Simulation summary

r2SCAN on HSE06 geometries predicts that Y on La's site next to interstitial H in hexagonal La2O3 (space group P-3m1) (charge 0, spin 1/2, about Cs symmetry, nucleus: O with 4 La at 2.35 to 2.43 Å and 1 H at 2.48 Å, 2.48 Å from the atom with the most spin) (remark: this charge is never the stable one) has a quadrupole coupling eQVzz/h of ¹⁷O of -0.33 MHz and a net spin on the atom (in its Voronoi cell) of 0.054 electrons.
r2SCAN+rVV10 predicts that a surface Ti atom (bonded to 10 Si, and to C of the adsorbate; 2.1 Å below the adsorbate-free surface's top heavy atom) beside reacted CF (split into C (on Si and Ti) and F (on Ti)) on bare C54-TiSi2(001) (coverage 0.64 per nm²) (remark: the thin slab distorts; the surface is metastable, as it has a lower form; other products may be lower) has a shortest bond length Ti-Si of 2.64 Å, a longest bond length Ti-Si of 2.77 Å and a bond length Ti-C (to the adsorbate) of 2.47 Å.
GGA-PBEsol gives cleavage along a (0001) plane decorated with He interstitials in hexagonal Co (space group P6₃/mmc) (He coverage 4.78 atoms nm⁻² or 1 per 4 primitive 1×1 cells of the plane, no net cell charge, cut through a 1.98 Å interlayer gap, He embedded in the bulk before separation) a Bader charge of He of -0.15 e, a shortest He-Co distance of 1.645 Å, a magnetic moment of He of 0.02 μB and an expansion normal to the sheet of 0.26 Å.
r²SCAN predicts that an O atom (bonded to 3 Ga; 3.76 Å from the defect) at an O vacancy (charge 0; the missing O was bonded to 4 Ga; nearest metals Ga at 2.0 Å, Ga at 2.1 Å, Ga at 2.3 Å, Ga at 2.3 Å and Ga at 3.1 Å) in Ga₂O₃ in the amorphous phase (remark: not checked against measurements; a learned potential made the glass; with the core hole its sign may differ) has an initial-state O 1s binding-energy shift (relative to its element's mean in the defect-free film) of -0.03 eV and an initial-state O 1s binding-energy shift (relative to the same atom without the defect) of 0.45 eV.
ωB97M-V/SMD//B3LYP-D4 predicts that the transition state in the aqueous oxidation of the Si-B bond of SiH2(OH)-BH3⁻ (a cluster model of boron-doped silicon) by H2O2 with F⁻ (3 further explicit waters, etchant at 1 mol/L, its parts already together, one-step oxidation; at this point: Si-O forms, B-O forms, Si-B breaks, O-O breaks and H transfer) (remark: continuum solvation is poor at so high a charge) has a Si-B Wiberg bond order (bond to the leaving group) of 0.86, an intrinsic atomic orbital charge on the central Si of 0.98 e, an intrinsic atomic orbital charge on the leaving B of -0.77 e and a Si-O Wiberg bond order (forming bond) of 0.43.
r2SCAN+rVV10 gives monoclinic Hf₀.₅Zr₀.₅O₂, space group P21/c, doped with barium (6.25% of cation sites) and containing 3.12% compensating oxygen vacancies (on a (111) polar-phase template at 0% epitaxial strain, in its own energetically favored orientation, one Hf₁₅Zr₁₅Ba₂O₆₂ quasirandom configuration) (remark: not checked against measurements) a mean static permittivity (at fixed strain) of 22.0, a static permittivity normal to the film (at fixed strain, with its long axis at about 55° to the film's normal, its twofold axis at about 55° to the film's normal and the normal within its acute angle) of 20.0, a mean optical permittivity of 4.65, a lowest principal static permittivity (at fixed strain) of 17.1, a middle principal static permittivity (at fixed strain) of 21.8 and a highest principal static permittivity (at fixed strain) of 27.1.
transition-state theory on r2SCAN+rVV10 gives the reaction Si-H* + AlCl3 → Si-AlCl2* + HCl (ligand exchange on a hydrogen-ended surface) on Si₀.₅Ge₀.₅(100)(2×1)-H with all dimer atoms singly H-terminated (in-plane supercell area 1.22 nm²) (remark: not checked against measurements; one random arrangement of the alloy; the products lie above the transition state) a log10 of the rate of crossing the barrier in s⁻¹ (from the gas at 1 Torr, per free site, 100 °C) of -7.6, a log10 of the rate of crossing the barrier in s⁻¹ (from the gas at 1 Torr, per free site, 200 °C) of -5.5, a log10 of the rate of crossing the barrier in s⁻¹ (from the gas at 1 Torr, per free site, 300 °C) of -4.2, a log10 of the rate of crossing the barrier in s⁻¹ (from the gas at 1 Torr, per free site, 400 °C) of -3.2, a log10 of the rate constant of crossing the barrier in s⁻¹ (from the adsorbed state, 100 °C) of -5.9 and a log10 of the rate constant of crossing the barrier in s⁻¹ (from the adsorbed state, 200 °C) of -1.9.
PBEsol on HSE06+D3(BJ) geometries gives a Se vacancy (charge -1; spin moment 1 μB; 1.6 Å into the monolayer WSe2 from the interface; nearest its centre are W at 2.4 Å, W at 2.4 Å and W at 2.6 Å) in a stack of amorphous HfO₂ film on a monolayer of WSe₂ (remark: atoms' shifts narrowly missed their lab check; one small model of the interface) an initial-state Se 3d binding-energy shift caused by the defect (one atom 3.5 Å from the defect's centre) of -0.52 eV, an initial-state O 1s binding-energy shift caused by the defect (one atom 3.5 Å from the defect's centre) of -0.09 eV, an initial-state Hf 4f binding-energy shift caused by the defect (one atom 3.8 Å from the defect's centre) of -0.11 eV, an initial-state W 4f binding-energy shift caused by the defect (mean over 3 atoms 4.1 Å from the defect's centre) of -0.26 eV and an initial-state O 1s binding-energy shift caused by the defect (one atom 4.2 Å from the defect's centre) of -0.06 eV.
HSE06-D3(BJ)//r2SCAN+rVV10 predicts that the etch step (*Ge)2(*GeH)Ge(OH) + HF(g) + HF(g) → (*Ge)(*GeH)GeF(OH) + *GeH + HF(g) (HF breaking the Ge-Ge back bond, with a second HF as the proton's relay) on Ge(100)-(2×1), with one OH and one H on each dimer, and every OH on the same side of the row (at the Ge that starts bonded to O at 1.80, Ge at 2.44, Ge at 2.45 and Ge at 2.52 Å, whose 2.44 Å bond breaks, 1.28 nm² cell) (remark: r2SCAN+rVV10 missed its lab check on barriers; the relay never takes the proton) has an activation barrier (from the adsorbed state) of 2.15 eV, a transition-state energy (relative to the separated reactants) of 0.60 eV and a reverse barrier (from the adsorbed products) of 1.04 eV.
binary-encounter-Bethe (BEB) theory on G0W0 levels//ωB97X-D3(BJ) gives gaseous Pt(CO)2(CNMe) (name: dicarbonyl(methyl isocyanide)platinum) (remark: not checked against measurements) a total electron-impact ionization cross section at 70 eV of 20.3 Å², a total electron-impact ionization cross section at 100 eV of 20.1 Å², a total electron-impact ionization cross section at 200 eV of 16.4 Å², a total electron-impact ionization cross section at 500 eV of 9.93 Å² and a total electron-impact ionization cross section at 1000 eV of 6.09 Å².
HSE gives Sn(Zn) in zincblende ZnS (lowest formation energy configuration for each q) (remark: not checked against measurements) a transition level above valence band (+1/0) of 1.80 eV, a pressure coefficient of the transition level's height above the valence band (+1/0) of 21 meV/GPa and a pressure coefficient of the transition level's depth below the conduction band (+1/0) of 42 meV/GPa.
HSE predicts that Ge on Al's site next to Si on Al's site in α-Al2O3 (space group R-3c) (in its lowest form at each charge) (remark: not checked against measurements) has a transition level above valence band (0/-2) of 6.68 eV, a pressure coefficient of the transition level's height above the valence band (0/-2) of 48 meV/GPa and a pressure coefficient of the transition level's depth below the conduction band (0/-2) of 3 meV/GPa.
harmonic transition-state theory on optB88-vdW//rev-vdW-DF2 predicts that Al(C₂H₅)I₂* → Al(C₂H₅)I* + I* on Al/Cu-terminated η2-CuAl(001) (axes b < c < a) (remark: the same calculation in rev-vdW-DF2 missed its lab check on barriers) has a log10 of the forward rate constant in s⁻¹ (200 °C) of 9.9, a log10 of the forward rate constant in s⁻¹ (300 °C) of 10.4, a log10 of the forward rate constant in s⁻¹ (400 °C) of 10.7, a log10 of the backward rate constant in s⁻¹ (300 °C, per site at unit coverages) of 10.4 and a log10 of the reaction probability per collision from the gas (300 °C) of 0.0.
r2SCAN+rVV10//rev-vdW-DF2 predicts that Co(CO)₃(NO) adsorbed on Si-terminated CoSi₂(111) precovered with 8.1 Cl per nm² (slab cell with a surface area of 1.12 nm²) (remark: the same calculation in rev-vdW-DF2 missed its lab check on clean surfaces; the surface itself rearranges) has an adsorption energy (negative if bound) of -0.35 eV and a change in adsorption energy from the clean surface (positive if weaker) of 0.11 eV.
optB88-vdW//rev-vdW-DF2 predicts that CH₃CH(CH₃)CH₃ adsorbed on Al/Cu-terminated θ-CuAl₂(101) (remark: the same calculation in rev-vdW-DF2 missed its lab check) has an adsorption energy (negative if bound) of -0.42 eV and a formation energy (against CH4(g) and H2(g)) of 1.48 eV.
GGA-PBEsol gives randomly distributed Ni_Ta substitutional defects in cubic Ta (space group Im3̄m) (N_defects/N_sites = 3.0/100) a density of states at the Fermi level of 1.2 states/(eV atom).
binary-encounter-Bethe (BEB) theory on G0W0 levels//ωB97X-D3(BJ) predicts that gaseous IrF3(NH2) (name: amidotrifluoroiridium) (remark: not checked against measurements) has a peak total electron-impact ionization cross section of 11.6 Å² and an electron energy at the peak of the ionization cross section of 98 eV.
HSE gives C on O's site with added H near the interface of amorphous SiO2 on β-Ga2O3(-201) (3.2 Å into the β-Ga2O3 from interface 1) (remark: one site in one model; a metastable level; this method missed its lab check) a transition level above valence band of β-Ga2O3 (+2/+1) of 1.95 eV and a transition level above valence band of β-Ga2O3 (+1/0) of 2.90 eV.
r2SCAN-D4/SMD//B3LYP-D4 predicts that the aqueous cleavage of the Si-N bond of SiF2-NH in the ring SiF2NH(SiH2NH) (a cluster model of silicon nitride) by water (3 further explicit waters, in pure water, associative path) (remark: this method missed its lab check) has a Gibbs energy of the product complex relative to the separated reactants (25 °C) of -125.7 kJ/mol.
LAK on r2SCAN geometries gives an H atom (neighbours Zn at 1.71 Å (which has 3 O), Zn at 1.75 Å (3 O), In at 2.30 Å (2 O); nearest O at 2.82 and 2.95 Å) at an O vacancy holding one H (charge 0; as H on metal; the missing O was bonded to 1 In and 2 Zn; nearest metals Zn at 1.8 Å, Zn at 1.9 Å, In at 2.5 Å, Zn at 2.8 Å and In at 3.0 Å) in amorphous In-Ga-Zn-O (In:Ga:Zn = 1:1:4) (remark: a learned potential made the glass; this form is never the stable one in HSE06) a net s spin on the atom (in its PAW sphere) of 0.023 electrons.
harmonic transition-state theory on optB88-vdW//rev-vdW-DF2 predicts that Al(C₂H₅)₃* → Al(C₂H₅)₂* + C₂H₅* on N(CH₃)₂-precovered (3.4 nm⁻²) Al/Sc-terminated Al₃Sc(111) (slab cell with a surface area of 1.16 nm²) (remark: the same calculation in rev-vdW-DF2 missed its lab check on clean surfaces' barriers; the layer rearranges into a higher form than its reference, and a lower one may exist; may be too fast, as any rise to the separated fragments isn't counted) has a log10 of the forward rate constant in s⁻¹ (200 °C) of 0.3, a log10 of the forward rate constant in s⁻¹ (300 °C) of 1.9 and a log10 of the forward rate constant in s⁻¹ (400 °C) of 3.1.
HSE06 (partly with r2SCAN force constants) + T-matrix gives Znᵢ in MgO (charge state +2) (remark: not checked against measurements; the defect's scattering is probably a little low; a charged defect's resonance can depend on the cell's size) a lowest resonant phonon-scattering frequency (sharp or broad, from the scattering phase shifts) of 2.6 THz.
HSE06 band edges on the r2SCAN+rVV10 line-up gives the Pt(001)/P4mm-BaTiO₃(001)/Pt(001) junction in short circuit (N = 17 cation planes, BaO-terminated, fcc Pt with the film's in-plane lattice constant, sharp-interface single-domain model, La on all terminal cation sites of the top interface, P oriented from the top interface toward the bottom) (remark: this method missed its lab check) an electron barrier (interface that the polarization points away from) of 1.41 eV, an electron barrier (interface that the polarization points toward) of 1.62 eV, a hole barrier (interface that the polarization points away from) of 1.93 eV and a hole barrier (interface that the polarization points toward) of 1.72 eV.
harmonic transition-state theory on r2SCAN+rVV10//rev-vdW-DF2 gives the reaction CoCp2* → Co(cyclo[CCHCHCHCH])(Cp)* + H* on Co/Si-terminated CoSi(100) precovered with 6.4 Cl per nm² (slab cell with a surface area of 1.56 nm²) (remark: the same calculation in rev-vdW-DF2 missed its lab check on clean surfaces' barriers; any barrier to entering the layer is left out; the slab's lower magnetic state isn't used; may be too fast, as any rise to the separated fragments isn't counted) a log10 of the reaction probability per collision from the gas (300 °C, if the layer doesn't block it) of 0.0.